DFT results

When the gas-phase reaction Pb(OiPr)2 → Pb(OH)(OiPr) + propene is calculated with transition-state theory on r²SCAN-D4//PBE0-D3(BJ) (remark: not checked against measurements), the log10 of the high-pressure rate constant in s⁻¹ (200 °C) is -12.9, the log10 of the high-pressure rate constant in s⁻¹ (300 °C) is -8.3 and the log10 of the high-pressure rate constant in s⁻¹ (400 °C) is -5.0.
When the gas-phase reaction TeHPh → Te + C6H6 is calculated with transition-state theory on ωB97M(2)//PBE0-D3(BJ) (remark: not checked against measurements; the products need a change of spin), the log10 of the high-pressure rate constant in s⁻¹ (200 °C) is -2.5, the log10 of the high-pressure rate constant in s⁻¹ (300 °C) is 0.2 and the log10 of the high-pressure rate constant in s⁻¹ (400 °C) is 2.1.
When the gas-phase reaction Y(OEt)3 → YH(OEt)2 + MeCHO is calculated with transition-state theory on CCSD(T)//PBE0-D3(BJ) (remark: not checked against measurements; the saddle lies below the separated products), the log10 of the high-pressure rate constant in s⁻¹ (200 °C) is -8.0, the log10 of the high-pressure rate constant in s⁻¹ (300 °C) is -3.3 and the log10 of the high-pressure rate constant in s⁻¹ (400 °C) is 0.1.
We ran transition-state theory on r²SCAN-D4//ωB97M-V on the gas-phase reaction PH2(CF3) → PH + CHF3 (remark: not checked against measurements; the program warned about an electronic state; the products need a change of spin) and found that its log10 of the high-pressure rate constant in s⁻¹ (200 °C) is -18.9, its log10 of the high-pressure rate constant in s⁻¹ (300 °C) is -13.2 and its log10 of the high-pressure rate constant in s⁻¹ (400 °C) is -9.2.
When the gas-phase reaction InMe2(OtBu) → InMe2(OH) + Me2C=CH2 is calculated with transition-state theory on ωB97M(2)//PBE0-D3(BJ) (remark: not checked against measurements), the log10 of the high-pressure rate constant in s⁻¹ (200 °C) is -14.2, the log10 of the high-pressure rate constant in s⁻¹ (300 °C) is -9.3 and the log10 of the high-pressure rate constant in s⁻¹ (400 °C) is -5.8.
When the gas-phase reaction GeMe3(NEtMe) → GeHMe3 + MeN=CHMe is calculated with transition-state theory on ωB97M(2)//PBE0-D3(BJ) (remark: not checked against measurements), the log10 of the high-pressure rate constant in s⁻¹ (200 °C) is -21.9, the log10 of the high-pressure rate constant in s⁻¹ (300 °C) is -15.7 and the log10 of the high-pressure rate constant in s⁻¹ (400 °C) is -11.3.
When the gas-phase reaction AsH2(NEt2) → AsH2(NHEt) + C2H4 is calculated with transition-state theory on ωB97M-V//PBE0-D3(BJ) (remark: not checked against measurements), the log10 of the high-pressure rate constant in s⁻¹ (200 °C) is -16.9, the log10 of the high-pressure rate constant in s⁻¹ (300 °C) is -11.6 and the log10 of the high-pressure rate constant in s⁻¹ (400 °C) is -7.8.
We ran transition-state theory on r²SCAN-D4//PBE0-D3(BJ) on the gas-phase reaction Mg(OMe)2 → MgH(OMe) + HCHO (remark: not checked against measurements; the saddle lies below the separated products) and found that its log10 of the high-pressure rate constant in s⁻¹ (200 °C) is -4.3, its log10 of the high-pressure rate constant in s⁻¹ (300 °C) is -0.5 and its log10 of the high-pressure rate constant in s⁻¹ (400 °C) is 1.8.
We ran transition-state theory on CCSD(T)//PBE0-D3(BJ) on the gas-phase reaction Ga(nBu)Cl2 → GaHCl2 + C4H8 (C4H8: 1-butene) (remark: not checked against measurements) and found that its log10 of the high-pressure rate constant in s⁻¹ (200 °C) is -6.8, its log10 of the high-pressure rate constant in s⁻¹ (300 °C) is -3.3 and its log10 of the high-pressure rate constant in s⁻¹ (400 °C) is -0.8.
When the gas-phase reaction InH2(NiPr2) → InH + HNiPr2 is calculated with transition-state theory on ωB97M-V//PBE0-D3(BJ) (remark: not checked against measurements), the log10 of the high-pressure rate constant in s⁻¹ (200 °C) is -9.4, the log10 of the high-pressure rate constant in s⁻¹ (300 °C) is -5.4 and the log10 of the high-pressure rate constant in s⁻¹ (400 °C) is -2.6.
When the gas-phase reaction AlH2(NEtMe) → AlH3 + MeN=CHMe is calculated with transition-state theory on ωB97M(2)//PBE0-D3(BJ) (remark: not checked against measurements; the saddle lies below the separated products), the log10 of the high-pressure rate constant in s⁻¹ (200 °C) is -3.6, the log10 of the high-pressure rate constant in s⁻¹ (300 °C) is -0.7 and the log10 of the high-pressure rate constant in s⁻¹ (400 °C) is 1.4.
We ran transition-state theory on CCSD(T)//PBE0-D3(BJ) on the gas-phase reaction ZnH(OiPr) → ZnH2 + Me2CO (remark: not checked against measurements) and found that its log10 of the high-pressure rate constant in s⁻¹ (200 °C) is -1.6, its log10 of the high-pressure rate constant in s⁻¹ (300 °C) is 1.0 and its log10 of the high-pressure rate constant in s⁻¹ (400 °C) is 2.9.
We ran transition-state theory on ωB97M-V//PBE0-D3(BJ) on the gas-phase reaction ZnCl(OMe) → ZnHCl + HCHO (remark: not checked against measurements) and found that its log10 of the high-pressure rate constant in s⁻¹ (200 °C) is -4.5, its log10 of the high-pressure rate constant in s⁻¹ (300 °C) is -1.4 and its log10 of the high-pressure rate constant in s⁻¹ (400 °C) is 0.8.
When the gas-phase reaction ZnCl(NEtMe) → ZnCl(NHMe) + C2H4 is calculated with transition-state theory on r²SCAN-D4//PBE0-D3(BJ) (remark: not checked against measurements), the log10 of the high-pressure rate constant in s⁻¹ (200 °C) is -15.1, the log10 of the high-pressure rate constant in s⁻¹ (300 °C) is -10.1 and the log10 of the high-pressure rate constant in s⁻¹ (400 °C) is -6.6.
When the gas-phase reaction BMe2(OMe) → BHMe2 + HCHO is calculated with transition-state theory on ωB97M-V//PBE0-D3(BJ) (remark: not checked against measurements), the log10 of the high-pressure rate constant in s⁻¹ (200 °C) is -14.6, the log10 of the high-pressure rate constant in s⁻¹ (300 °C) is -9.7 and the log10 of the high-pressure rate constant in s⁻¹ (400 °C) is -6.3.
When the gas-phase reaction AlCl2(OiPr) → AlCl2(OH) + propene is calculated with transition-state theory on ωB97M-V//PBE0-D3(BJ) (remark: not checked against measurements), the log10 of the high-pressure rate constant in s⁻¹ (200 °C) is -13.5, the log10 of the high-pressure rate constant in s⁻¹ (300 °C) is -8.7 and the log10 of the high-pressure rate constant in s⁻¹ (400 °C) is -5.3.
When the gas-phase reaction Zr(NHtBu)(OMe)3 → Zr(NH2)(OMe)3 + Me2C=CH2 is calculated with transition-state theory on r²SCAN-D4//PBE0-D3(BJ) (remark: not checked against measurements), the log10 of the high-pressure rate constant in s⁻¹ (200 °C) is -17.1, the log10 of the high-pressure rate constant in s⁻¹ (300 °C) is -11.7 and the log10 of the high-pressure rate constant in s⁻¹ (400 °C) is -7.9.
When the gas-phase reaction GeMe3(NHMe) → GeHMe3 + HN=CH2 is calculated with transition-state theory on ωB97M(2)//PBE0-D3(BJ) (remark: not checked against measurements), the log10 of the high-pressure rate constant in s⁻¹ (200 °C) is -23.3, the log10 of the high-pressure rate constant in s⁻¹ (300 °C) is -17.0 and the log10 of the high-pressure rate constant in s⁻¹ (400 °C) is -12.5.
When the gas-phase reaction Ge(OtBu)4 → Ge(OH)(OtBu)3 + Me2C=CH2 is calculated with transition-state theory on ωB97M-V//PBE0-D3(BJ) (remark: not checked against measurements), the log10 of the high-pressure rate constant in s⁻¹ (200 °C) is -11.1, the log10 of the high-pressure rate constant in s⁻¹ (300 °C) is -6.7 and the log10 of the high-pressure rate constant in s⁻¹ (400 °C) is -3.5.
We ran transition-state theory on CCSD(T)//PBE0-D3(BJ) on the gas-phase reaction Hf(iPr)(OMe)3 → HfH(OMe)3 + propene (remark: not checked against measurements) and found that its log10 of the high-pressure rate constant in s⁻¹ (200 °C) is -4.2, its log10 of the high-pressure rate constant in s⁻¹ (300 °C) is -1.2 and its log10 of the high-pressure rate constant in s⁻¹ (400 °C) is 0.9.
When the gas-phase reaction ZrCl3(NHiPr) → ZrHCl3 + HN=CMe2 is calculated with transition-state theory on PBE0-D3(BJ) (remark: not checked against measurements; the saddle lies below the separated products), the log10 of the high-pressure rate constant in s⁻¹ (200 °C) is -5.5, the log10 of the high-pressure rate constant in s⁻¹ (300 °C) is -1.2 and the log10 of the high-pressure rate constant in s⁻¹ (400 °C) is 1.3.
We ran transition-state theory on ωB97M-V//PBE0-D3(BJ) on the gas-phase reaction BiH2(NEt2) → BiH + HNEt2 (remark: not checked against measurements; the products need a change of spin) and found that its log10 of the high-pressure rate constant in s⁻¹ (200 °C) is -2.0, its log10 of the high-pressure rate constant in s⁻¹ (300 °C) is 0.7 and its log10 of the high-pressure rate constant in s⁻¹ (400 °C) is 2.5.
We ran transition-state theory on PBE0-D3(BJ) on the gas-phase reaction Mo(NEtMe)4 → Mo(NHMe)(NEtMe)3 + C2H4 (remark: not checked against measurements) and found that its log10 of the high-pressure rate constant in s⁻¹ (200 °C) is -16.6, its log10 of the high-pressure rate constant in s⁻¹ (300 °C) is -11.3 and its log10 of the high-pressure rate constant in s⁻¹ (400 °C) is -7.5.
When the gas-phase reaction BCl2(OEt) → BCl2(OH) + C2H4 is calculated with transition-state theory on ωB97M(2)//PBE0-D3(BJ) (remark: not checked against measurements), the log10 of the high-pressure rate constant in s⁻¹ (200 °C) is -14.5, the log10 of the high-pressure rate constant in s⁻¹ (300 °C) is -9.6 and the log10 of the high-pressure rate constant in s⁻¹ (400 °C) is -6.1.
We ran transition-state theory on PBE0-D3(BJ) on the gas-phase reaction Hf(OiPr)4 → HfH(OiPr)3 + Me2CO (remark: not checked against measurements; the saddle lies below the separated products) and found that its log10 of the high-pressure rate constant in s⁻¹ (200 °C) is -8.2, its log10 of the high-pressure rate constant in s⁻¹ (300 °C) is -4.5 and its log10 of the high-pressure rate constant in s⁻¹ (400 °C) is -1.9.
When the gas-phase reaction Hf(NHMe)(OMe)3 → HfH(OMe)3 + HN=CH2 is calculated with transition-state theory on PBE0-D3(BJ) (remark: not checked against measurements; the saddle lies below the separated products), the log10 of the high-pressure rate constant in s⁻¹ (200 °C) is -8.5, the log10 of the high-pressure rate constant in s⁻¹ (300 °C) is -4.8 and the log10 of the high-pressure rate constant in s⁻¹ (400 °C) is -2.2.
We ran transition-state theory on ωB97M-V//PBE0-D3(BJ) on the gas-phase reaction Zr(NEt2)(OMe)3 → Zr(NHEt)(OMe)3 + C2H4 (remark: not checked against measurements) and found that its log10 of the high-pressure rate constant in s⁻¹ (200 °C) is -17.2, its log10 of the high-pressure rate constant in s⁻¹ (300 °C) is -11.8 and its log10 of the high-pressure rate constant in s⁻¹ (400 °C) is -8.0.
We ran transition-state theory on r²SCAN-D4//PBE0-D3(BJ) on the gas-phase reaction Ge(OiPr)2 → Ge(OH)(OiPr) + propene (remark: not checked against measurements) and found that its log10 of the high-pressure rate constant in s⁻¹ (200 °C) is -12.2, its log10 of the high-pressure rate constant in s⁻¹ (300 °C) is -7.6 and its log10 of the high-pressure rate constant in s⁻¹ (400 °C) is -4.4.
We ran transition-state theory on CCSD(T)//PBE0-D3(BJ) on the gas-phase reaction SiH3(NEtMe) → SiH3(NHMe) + C2H4 (remark: not checked against measurements) and found that its log10 of the high-pressure rate constant in s⁻¹ (200 °C) is -18.9, its log10 of the high-pressure rate constant in s⁻¹ (300 °C) is -13.2 and its log10 of the high-pressure rate constant in s⁻¹ (400 °C) is -9.3.
We ran transition-state theory on r²SCAN-D4//PBE0-D3(BJ) on the gas-phase reaction Sn(NEt2)4 → SnH(NEt2)3 + EtN=CHMe (remark: not checked against measurements) and found that its log10 of the high-pressure rate constant in s⁻¹ (200 °C) is -7.6, its log10 of the high-pressure rate constant in s⁻¹ (300 °C) is -3.9 and its log10 of the high-pressure rate constant in s⁻¹ (400 °C) is -1.4.
When the gas-phase reaction Mo(NEt2)4 → Mo(NHEt)(NEt2)3 + C2H4 is calculated with transition-state theory on ωB97M(2)//PBE0-D3(BJ) (remark: not checked against measurements), the log10 of the high-pressure rate constant in s⁻¹ (200 °C) is -17.2, the log10 of the high-pressure rate constant in s⁻¹ (300 °C) is -11.8 and the log10 of the high-pressure rate constant in s⁻¹ (400 °C) is -7.9.
We ran transition-state theory on CCSD(T)//PBE0-D3(BJ) on the gas-phase reaction SeH(OEt) → SeH(OH) + C2H4 (remark: not checked against measurements) and found that its log10 of the high-pressure rate constant in s⁻¹ (200 °C) is -14.0, its log10 of the high-pressure rate constant in s⁻¹ (300 °C) is -9.2 and its log10 of the high-pressure rate constant in s⁻¹ (400 °C) is -5.7.